DFT results

Compound & Space group & System & Theory & Remark & Result \\
\hline
W5Ta2Ti & #139 & neutral W vacancy (next to 8 W), supercell of 32 atoms & HSE06 & - & mean density of states in a window of roughly ±0.4 eV centred on E_F 0.718 states/eV per atom \\
MoNb2Se2Te4 & #156 & - & OFR2 & - & mean density of states in a window of roughly ±0.4 eV centred on E_F 0.625 states/eV per atom \\
PdGeS2Se & C2/m & O substituting for S (2-fold site), 1 in 12 & HSE06 & doubtful: it includes the strain energy of another functional's geometry & substitutional energy -1.45 eV \\
Sn2InPd3 & #12 & Zn at the In position, substitution level 1/6 & HSE06 & - & mean density of states in a window of roughly ±0.4 eV centred on E_F 0.365 states/eV per atom \\
AlAgPdHf (110) surface & #216 & t_film = 11.4 Å & PBEsol & - & mean density of states in a window of roughly ±0.2 eV centred on E_F 0.572 states/eV per atom \\
Zn2PdBa (110) surface & #63 & t_film = 11.8 Å & HSE06 & - & mean density of states in a window of roughly ±0.2 eV centred on E_F 0.402 states/eV per atom \\
LiRbGeF6 & #149 & - & LDA & - & C33 60.10 GPa; C44 21.44 GPa; ν_H 0.312; aggregate compressional wave velocity V_P 4.130 km s⁻¹; polycrystalline shear wave velocity 2.160 km s⁻¹; Debye temperature from elastic constants 294.6 K \\
Cs2NaFeH6 & P-3m1 & (11-20) surface, 12.3 Å film & HSEsol & doubtful: this k-mesh is coarse for a metal & electron affinity 1.37 eV \\